1. VNb<sub>3</sub>O<sub>8</sub> [Cmmm], uniaxially strained by +1.2% along [001]: DFT (PBEsol) magnetic moment per atom 0.27 Bohr magnetons per atom
2. PVS2Se2 [P3m1]: DFT (LDA) magnetic moment per atom 0.07 Bohr magnetons per atom
3. CoFeLi<sub>2</sub>O<sub>4</sub> [C2/m]: AM05 magnetic moment per atom 0.60 Bohr magnetons per atom
4. NiCdO<sub>2</sub> [P3m1]: DFT (LDA) magnetic moment per atom 0.49 Bohr magnetons per atom
5. CoMnAsBr [P3m1], at a pressure of 4 GPa: PW91 magnetic moment per atom 0.60 Bohr magnetons per atom
6. TaTiO<sub>4</sub> [R-3m]: DFT (r2SCAN) magnetic moment per atom 0.17 Bohr magnetons per atom
7. Li2NiF5 [C2/c]: DFT (r2SCAN) magnetic moment per atom 0.00 Bohr magnetons per atom
8. Mn2Ir4HgGe [R-3m], -1.5% biaxial strain in the (0001) plane: DFT (LDA) magnetic moment per atom 1.01 Bohr magnetons per atom
9. Mn<sub>2</sub>La<sub>2</sub>GeO<sub>9</sub> [C2/m]: PBE+U magnetic moment per atom 0.43 Bohr magnetons per atom
10. barium ferroniobate (Ba<sub>2</sub>FeNbO<sub>6</sub>) [P4/mmm], +3% equibiaxial strain in (001): LDA+U (remark: not the ground state) magnetic moment per atom 0.50 Bohr magnetons per atom
11. K2NiF4-type MnSr<sub>2</sub>O<sub>4</sub>, +1.6% equibiaxial strain in (001): PBE+U magnetic moment per atom 0.00 Bohr magnetons per atom
12. BiFeSrBaO<sub>6</sub> [F-43m], uniaxial strain ∥ [110]: +1%, transverse dimensions constant: DFT (PBEsol) (remark: not the ground state) magnetic moment per atom 0.30 Bohr magnetons per atom
13. Co<sub>7</sub>Mn [P4/mmm]: DFT (PBEsol) magnetic moment per atom 1.86 Bohr magnetons per atom
14. ReTaS<sub>2</sub>Se<sub>2</sub> [P3m1]: SCAN magnetic moment per atom 0.00 Bohr magnetons per atom
15. MoLaMnTlO<sub>6</sub> [F-43m], with the lattice vectors of TlMgLaMoO<sub>6</sub>: AM05 magnetic moment per atom 0.37 Bohr magnetons per atom
16. VNBr [Cmmm], at a pressure of 6 GPa: DFT (PBEsol) magnetic moment per atom 0.16 Bohr magnetons per atom